DFT results

According to GGA-PBEsol, the (11-20) surface of FeCo3Pd2 in P3m1 (7.8 Å film) has a density of states within about 0.2 eV of the Fermi level of 0.949 states/eV per atom, a spin polarisation near the Fermi level of -70.56 % and a largest spin moment on one atom of 2.985 μB. At the r²SCAN level, N_C in C2MgZr3 in P63/mmc, #194 (1-in-12 replacement) shows a lattice constant a of 3.340 Å, a lattice constant c of 21.22 Å, a mean distance from the doped site to its 6 nearest neighbours of 2.311 Å and a change in volume per atom of -0.595 %. At the r²SCAN level, SnGe2Se2Te in Cmc21 shows a hole mass (harmonic mean over directions) of 0.131 m_e. According to r²SCAN, Ge_Sb in MgNi2Sb in Fm-3m, #225 (1-in-8 replacement) has a density of states within about 0.4 eV of the Fermi level of 0.438 states/eV per atom. At the GGA-PBEsol level, Ti3NbIr4Co4 in Imm2 shows a volume of 13 Å³ per atom. At the GGA-PBEsol level, Bi_Ca in CaF4Pd in I4/mcm, #140 (1-in-4 replacement) shows a theoretical widest gap near the Fermi level of 1.323 eV and a theoretical gap between filled and empty levels of 0.000 eV. At the optPBE-vdW level, the (10-11) surface of MgZn2N2 in P-3m1 (10.2 Å film) shows a theoretical smallest direct gap of 0.237 eV. According to MACE-MPA-0 (machine-learned potential), zinc-blende CSn in F-43m, #216 has an energy of mixing from Sn and C in the Fd-3m structure of 733.1 meV/atom. At the GGA-PBEsol level, NiIn6 in P4/mmm shows a density of states within about 0.4 eV of the Fermi level of 0.492 states/eV per atom. According to r²SCAN, the (100) facet of PdV in Pnma, #62 (film 9.2 angstroms in thickness) has a magnetic moment of 1.0 μB per atom. According to SevenNet-l3i5 (machine-learned potential), Cl_O (2-fold site) in Ba3CaGe2O8 in P-3m1, #164 (1-in-16 replacement) has a substitution energy of 2.2 eV. According to PBEsol+DMFT, the (110) surface of Ni2AgAl3 in P4/mmm (4.1 Å film) has a largest lasting moment of a d shell in the paramagnet of 0.043 μB, a largest instantaneous moment of a d shell of 0.932 μB and a mass enhancement of the quasiparticles of 1.129. At the BLYP level, the (11-20) facet of CoIrNi2Sc4 in R-3m, #166 (film 11.1 angstroms in thickness) shows a work function of 3.0 eV. At the vdW-DF2 level, a 2D slab of NbTe6Zr2 in C2/m, #12 (1L) shows a work function of 5.1 eV. According to GGA-PBEsol, B_Si in gittinsite (CaO7Si2Zr) (1-in-6 replacement) has a net spin moment of the cell of 1 μB and a largest spin moment on one atom of 0.408 μB. At the EAM (force field) level, the (11-20) facet of Co4Cu2Ni in R3m, #160 (film 3.7 angstroms in thickness) shows a surface energy of 2.1 J/m². At the SG4 level, Ca2Zr3O8 in C2/m (remark: doubtful) shows a hole mass (harmonic mean over directions) of 2.043 m_e. At the optB86b-vdW level, Sb_Y in B6Y in Pm-3m, #221 (1-in-8 replacement) (remark: doubtful: it includes the strain energy of another functional's geometry) shows a substitution energy of 6.5 eV. According to HSE, neutral Ru_Pt (site 1 of 5) in PdPt14Ru in P4/mmm, #123 (32-atom simulation cell) has a density of states within about 0.4 eV of the Fermi level of 1.072 states/eV per atom. At the PET-OMat-S+D3(BJ) (machine-learned potential) level, Mg2Al2S2Se3 in P-3m1 shows a bulk modulus of 41 GPa. At the AM05 level, neutral V_Sb in Al3As2Sb in P63mc, #186 (48-atom simulation cell) (remark: doubtful: the moment doesn't fit the electron count, so bands are partly filled on this k-mesh) shows a net spin moment of the cell of 0.778 μB and a largest spin moment on one atom of 0.050 μB. According to OFR2, Nb_Zr in GaIn2Zr in P4/mmm, #123 (1-in-8 replacement) has a density of states within about 0.4 eV of the Fermi level of 0.431 states/eV per atom. According to GGA-PBEsol, neutral Co_Sc in Co2In4Sc3 in P-6, #174 (pure-element reservoirs, 27-atom supercell) has a formation energy of 2.7 eV. At the PET-MAD-S 1.6 (machine-learned potential) level, Al8CuRh2 in C2/m, #12 shows a bulk modulus of 115 GPa.